crystal, symmetry, method, remark, "energy of mixing ΔE_mix (reference states: Bi2Si2O7 and Sb2Si2O7, both in space group C2/m) [meV atom⁻¹]"
BiSbSi2O7, "C2, #5", TPSS, doubtful: the cell and its end members may not have kept one structure, -5.091